compound & space group & case & theory & remark & result \\
\hline
P21/c monoclinic Hf$_{0.5}$Zr$_{0.5}$O$_{2}$ with 6.25% Gd and 6.25% Sc cation-site substitution and 3.12% compensating O-site vacancies & - & fully relaxed Hf$_{14}$Zr$_{14}$Gd$_{2}$Sc$_{2}$O$_{62}$ supercell, one special quasi-random structure & HSE06 on r²SCAN+rVV10 geometries & not checked against measurements; the polar phase is strongly distorted & energy relative to the polar orthorhombic Pca2_1 phase -45.5 meV per formula unit \\
alpha-quartz silica & - & oxygen-hydrogen pair ($\mathrm{O_{i}}$–$\mathrm{H_{i}}$), q = -1 & DFT (r2SCAN) & - & Bader effective charge of an individual O atom at a distance of 0.6 Å from the defect center -1.43 e; Bader effective charge of an individual Si atom at a distance of 1.3 Å from the defect center 3.25 e; Bader effective charge of an individual O atom at a distance of 1.7 Å from the defect center -1.60 e; Bader effective charge of an individual Si atom at a distance of 2.3 Å from the defect center 3.21 e; Bader effective charge of an individual O atom at a distance of 2.5 Å from the defect center -1.62 e; Bader effective charge of an individual O atom at a distance of 2.6 Å from the defect center -1.61 e \\
amorphous SiO2 between Ru(0001) electrodes with 1.1 more O per nm² & - & Ru atom (bonded to 1 F at 2.42 Å and 9 Ru at 2.57 to 2.77 Å; bonded to the added F; in the electrode's outer plane) at F on O's site (2.4 Å into the amorphous SiO2 from the electrode's outer plane) in a stack & PBEsol ΔSCF on r²SCAN geometries & atoms' shifts narrowly missed their lab check; one small model of the interface & XPS binding-energy shift of Ru 3d from the same atom's defect-free value -0.34 eV; contribution of initial-state effects to the ruthenium 3d XPS shift compared with the same atom without the defect -0.35 eV; Ru 3d ΔBE, final-state part (with defect minus without, same atom) 0.01 eV \\
bare Cu(111) & - & reaction Mo(NMe2)4 → C8H23MoN4* + H* (by C-H scission; Mo(NMe2)4 = tetrakis(dimethylamido)molybdenum), 0.88 nm² cell, gas at 10 Pa & transition-state theory on optB88-vdW//r²SCAN+rVV10 & r2SCAN+rVV10 missed its lab check on sticking probabilities; crowded by its periodic images; with estimated vibrations & E$_{a}$(from adsorbed state, 250 °C) in the Arrhenius rate law 0.63 eV; log10 k$_{fwd}$ (k$_{fwd}$ in s⁻¹, adsorbed reactant) at 250 °C 7.7; decadic logarithm of the reverse reaction rate constant, k in s⁻¹, at 250 °C 10.7; log10 of the reaction probability per surface collision at 250 °C -1.2 \\
amorphous In-Zn oxide (In:Zn = 1:1) & - & O atom (bonded to 3 In and 1 Zn at 2.05 to 2.28 Å), defect-free, quenched sample 4 & LAK on r²SCAN geometries & such values missed their lab check; a learned potential made the glass & ¹⁷O NMR quadrupolar coupling parameter C_Q -1.28 MHz \\
the gas-phase dissociation Al(O2CH)2⁺ → Al(O2CH)⁺ + O2CH & - & - & ωB97M-V//ωB97X-D3(BJ) & not checked against measurements & dissociation energy at 0 K 6.13 eV \\
HN(CH$_{3}$)$_{2}$ on the Si-terminated C49-TiSi$_{2}$(021) surface (a < c < b) & - & - & detailed balance with unit sticking on optB88-vdW//rev-vdW-DF2 & the same calculation in rev-vdW-DF2 missed its lab check on binding energies & log10 of the thermal desorption rate constant k$_{des}$ in s⁻¹ at 200 °C 5.7; log10 of the thermal desorption rate constant k$_{des}$ in s⁻¹ at 300 °C 7.6; log10 of the thermal desorption rate constant k$_{des}$ in s⁻¹ at 400 °C 8.9 \\
CHCCCHCHC on Rh(211) & - & - & RPBE//rev-vdW-DF2 & the same calculation in rev-vdW-DF2 missed its lab check & formation energy with CH$_{4}$(g) and H$_{2}$(g) as reference states 8.04 eV \\
H_i in a-In-Ga-Zn-O (In:Ga:Zn = 1:1:2) & - & sample #2, 162 atoms & DFT (r2SCAN) & a learned potential made the glass; the activation energy is too high, to judge by measurements & effective long-range hopping barrier with the deepest site as energy zero, charge +1 0.98 eV \\
CF$_{3}$ adsorbed on the hydrogen-terminated Si$_{0.5}$Ge$_{0.5}$(100) surface with a (2×1) dimer reconstruction and a single H on each dimer atom & - & non-dissociative adsorption, θ = 0.82 nm⁻² & r²SCAN+rVV10 & one random arrangement of the alloy; at best metastable, as a reacted form is lower in r2SCAN+rVV10; a bond of the surface opens & net Bader charge of the adsorbate -0.79 e; shift in the local vacuum level above the surface upon adsorption 0.29 eV; absolute net spin population of the adsorbate from Hirshfeld analysis 0.00 μB \\
reaction Ru(EtCp)(dmpd)* → Ru(dmpd)* + (EtCp)* on Ru(0001) precovered with 7.5 O per nm² & - & 1.59 nm² cell, dmpd: 2,4-dimethylpentadienyl & harmonic transition-state theory on RPBE//rev-vdW-DF2 & any barrier to entering the layer is left out; DFT didn't follow the whole path; may be too fast, as any rise to the separated fragments isn't counted & log10 of the reactive sticking probability at 300 °C, assuming no blocking by the layer -23.2 \\
4H-SiC & P63mc & vacancy of C next to a vacancy of C, in its lowest form at each charge & DFT (r2SCAN) & not checked against measurements & relaxation volume in charge state 0 -1.7 Å^3; strain derivative of the formation energy in charge state 0 under tensile biaxial strain in the (001) plane 94 meV/%; strain derivative of the defect formation energy for uniaxial stress along [100] (tensile strain positive), charge state 0, minimum over defect orientations -96 meV/%; strain derivative of the defect formation energy for uniaxial stress along [100] (tensile strain positive), charge state 0, maximum over defect orientations 181 meV/% \\
wurtzite GaN & P63mc & O on N's site next to interstitial F, charge 0, atom: Ga with 1 F at 1.89 Å and 3 N at 1.91 to 1.93 Å, 1.9 Å from the defect & r²SCAN ΔSCF & such values missed their lab check, which had only other elements & Ga 2p core-level shift relative to the perfect crystal 0.55 eV; initial-state contribution to the Ga 2p core-level shift relative to the perfect crystal 0.43 eV; final-state contribution to the Ga 2p core-level shift relative to the perfect crystal 0.12 eV \\
aqueous reaction Si(NHSiH$_{3}$)$_{2}$(OH)-NHSiH$_{3}$ + HF + HCl (Si–N cleavage, silicon nitride cluster model) & - & 3 additional explicit water molecules, 1 M preassociated etchant, associative pathway & ωB97M-V/SMD//B3LYP-D4 & this method missed its lab check & G(reactant complex) − G(separated reactants) at 25 °C -2.7 kJ/mol; G$_{rel}$ of the 1st TS (Si–F formation with 2-fold H transfer, 25 °C, separated reactants as reference) 24.7 kJ/mol; relative free energy ΔG of the adduct IM1 at 25 °C (separated reactants taken as zero) -14.8 kJ/mol; Gibbs free energy change from the separated reactants to the second intermediate, an adduct, at 25 °C -38.8 kJ/mol; TS3 free energy vs. free reactants (Si-N bond rupture, 25 °C) -31.7 kJ/mol; ΔG$_{PC}$ relative to isolated reactants (T = 25 °C) -67.3 kJ/mol \\
corundum (alumina) & - & hydrogen-calcium pair ($\mathrm{H_{i}}$–$\mathrm{Ca_{Al}}$), charge +1, C1 symmetry, local vibrational mode: the highest of 3, mainly a stretch of O-H & DFT (r2SCAN) & rough, as the stretch pulls hard on its neighbours & deuterium isotopic shift Δν in the harmonic approximation (D substituted for the defect H) -854.0 cm^-1; harmonic frequency ratio r = ω(H)/ω(D) for deuterium substitution of the defect's hydrogen 1.371; ¹⁶O → ¹⁸O isotope shift of the harmonic frequency for an O atom 0.99 Å from the defect H atom -10.8 cm^-1 \\
amorphous oxide with a metal composition of In:Ga:Zn = 2:1:3 & - & Zn atom (bonded to 4 O at 1.92 to 2.07 Å) (the 3rd highest in coupling of 3 such), defect-free, melt-quenched sample 2 & HSE06 on r²SCAN geometries & such values missed their lab check; a learned potential made the glass & nuclear quadrupole coupling constant C_Q of ⁶⁷Zn 16.3 MHz \\
indium zinc oxide (amorphous, 1 In per 3 Zn) & - & O atom (bonded to 4 Zn at 1.94 to 2.28 Å), defect-free, melt-quenched sample 4 & DFT (r2SCAN) & such values missed their lab check; a learned potential made the glass & ¹⁷O NMR quadrupolar coupling parameter C_Q 3.48 MHz; EFG tensor asymmetry 0.84 \\
gas-phase dissociative ionization e⁻ + BH2(OMe) → BH2 + OCH3⁺ (rearranged) + 2 e⁻ & - & - & PBE0-D3(BJ)//ωB97X-D3(BJ) & not checked against measurements & 0 K thermochemical threshold energy 13.16 eV \\
dissociation of isolated PtBr⁻ to the Pt⁻ + Br limit & - & - & ωB97M-V//ωB97X-D3(BJ) & not checked against measurements; unsure, as CCSD(T) disagrees; includes a large, rough spin-orbit shift & dissociation energy at 0 K 3.19 eV \\
gas-phase cleavage of the parent ion CFBr$_{2}$I⁺ into the fragment ion CBr$_{2}$I⁺ and atomic F & - & - & ωB97M-V//ωB97X-D3(BJ) & not checked against measurements & dissociation energy at 0 K 2.43 eV \\
Si-O bond breaking by F⁻ in the water-solvated Si(CH$_{3}$)$_{2}$(OH)-OSi(OH)$_{3}$ cluster model of a low-dielectric-constant organosilicate & - & adduct-free direct pathway, 1 M etchant, 3 added explicit waters & ωB97M-V/SMD//B3LYP-D4 & this method missed its lab check & G(reactant complex) − G(separated reactants) at 25 °C 5.2 kJ/mol; Gibbs energy of activation Δ‡G at 25 °C referenced to the separated reactants (Si–F bond making, Si–O bond breaking) 99.4 kJ/mol; ΔG$_{PC}$ relative to isolated reactants (T = 25 °C) 31.8 kJ/mol \\
Ni$_{2}$Al$_{3}$ & P$\bar{3}$m1 & 0.2 at% Al above stoichiometry & PBEsol + dilute-defect thermodynamics & the same calculation in r2SCAN missed its lab check on diffusion in compounds; a lower path may exist & Q$_{eff}$ ⊥ c (300 °C, Al antisite-vacancy pair, formation + migration) 2.36 eV; Q$_{eff}$ ⊥ c (300 °C, Ni antisite-vacancy pair, formation + migration) 7.25 eV; Q$_{2V}$,eff (⟂ c, 300 °C), E$_{f}$,2V + E$_{m}$,2V 4.39 eV \\
a-Si$_{3}$N$_{4}$ surface bearing 4.3 NH$_{2}$ groups and 4.3 NH groups per nm² & - & reaction N-H* + HfI4 → N-HfI3* + HI at a full inhibitor layer of acetylacetone (enol) (bound by Hacac + NH2* → C5H7O2* + NH3; 3.4 per nm²), slab cell with a surface area of 1.16 nm² & rev-vdW-DF2//r²SCAN+rVV10 & not checked against measurements; from a constrained structure, not a true saddle; its edge-sharing tetrahedra may be unusually reactive; one patch of a glass that a learned potential made; other bonds change too; the slab has a lower form & apparent activation energy relative to the separated reactants 4.23 eV; E$_{a}$ from the adsorbed state 5.59 eV; shift of the transition-state energy by the inhibitor, inhibited less uninhibited surface, each at its best site 5.34 eV \\
Mo vacancy in a stack of amorphous Al2O3 between Mo(110) electrodes with 6.2 more O per nm² & - & in the electrode, 4.4 Å from interface 1, coordinated by 14 Mo, 8.9×10¹³ cm⁻² & DFT (PBEsol) & one site in one model; not checked against measurements & formation energy at the electrode's Fermi level (against bcc Mo) 3.02 eV \\